Calculated properties

r2SCAN+U gives tetragonal InCrAsO6 [P42nm] an In 5s PDOS per atom integrated over occupied states of 0.5, an occupied In 5s band centre relative to the VBM of -5.74 eV, an In 5p PDOS per atom integrated over occupied states of 0.7, an occupied In 5p band centre relative to the VBM of -4.21 eV, a Cr 3d PDOS per atom integrated over occupied states of 3.9 and an occupied Cr 3d band centre relative to the VBM of -3.08 eV.
r2SCAN gives trigonal BaAu2Ga2Sn [P-3m1] a Ga 4p PDOS per atom integrated over occupied states of 2.3, a centroid of the occupied Ga 4p PDOS (E_F = 0) of -3.14 eV, a Sn 5s PDOS per atom integrated over occupied states of 1.5, a centroid of the occupied Sn 5s PDOS (E_F = 0) of -7.02 eV, a Sn 5p PDOS per atom integrated over occupied states of 2.6 and a centroid of the occupied Sn 5p PDOS (E_F = 0) of -3.64 eV.
r2SCAN gives YPtSi3 [I4mm] an Y 4d PDOS per atom integrated over occupied states of 2.1, a centroid of the occupied Y 4d PDOS (E_F = 0) of -3.58 eV, a Pt 5d PDOS per atom integrated over occupied states of 8.9, a centroid of the occupied Pt 5d PDOS (E_F = 0) of -5.26 eV, a Si 3p PDOS per atom integrated over occupied states of 2.8 and a centroid of the occupied Si 3p PDOS (E_F = 0) of -4.71 eV.
r2SCAN gives RbSm(CO3)2 [C2/c] a Rb 4p PDOS per atom integrated over occupied states of 6.0, an occupied Rb 4p band centre relative to the VBM of -8.70 eV, a Sm 5d PDOS per atom integrated over occupied states of 1.2, an occupied Sm 5d band centre relative to the VBM of -3.91 eV, a C 2p PDOS per atom integrated over occupied states of 1.4 and an occupied C 2p band centre relative to the VBM of -5.78 eV.